Calculated properties

A surface Ru atom (bonded to O and 9 Ru, and to C of the adsorbate; 1.1 Å below the adsorbate-free surface's top heavy atom; one of 2 alike) beside reacted AlHMe2 (split into CH4Al (on O and Ru) and CH3 (on Ru)) on Ru(0001) surface with a 1/4 ML p(2×2) oxygen adlayer in hcp hollow sites (θ = 0.99 nm⁻²) was studied in r2SCAN ΔSCF on r2SCAN+rVV10 geometries (remark: its lab check passed, but had no case like this; other products may be lower), where its BE(Ru 3d5/2) relative to the Fermi edge with single-line experimental calibration equals 280.14 eV, its binding energy offset of the ruthenium 3d5/2 photoemission peak from the substrate's own peak equals 0.14 eV, its initial-state component of the Ru 3d5/2 binding energy shift with respect to the substrate line equals 0.22 eV and its ΔBE_final(Ru 3d5/2) vs. substrate peak equals -0.08 eV.